First-principles data

Task: estimate the LDA result for a bismuth-for-tin substitution (Bi_Sn) (site 1 of 2) in K2SnGeSb2 (No. 156) (1 in 8) (remark: doubtful).
Answer: net spin moment of the cell 0.356 μB and largest spin moment on one atom 0.059 μB

Task: estimate the PBE result for a cadmium-for-indium substitution (Cd_In) in InSi2TaO8 (No. 119) (1 in 4) (remark: doubtful: the moment doesn't fit the electron count, so bands are partly filled on this k-mesh).
Answer: net spin moment of the cell 0.504 μB and largest spin moment on one atom 0.036 μB

Task: estimate the PBE result for a neutral W vacancy in 2H-WS2 (P63/mmc) (under +2.4% of biaxial strain in the (0001) plane, 24-atom cell) (remark: doubtful).
Answer: net spin moment of the cell 0.000 μB

Q: What does PBEsol give for a vanadium-for-tungsten substitution in WMoO6 (No. 99) (1 in 4) (remark: doubtful)?
A: The net spin moment of the cell is 0.106 μB and the largest spin moment on one atom is 0.008 μB.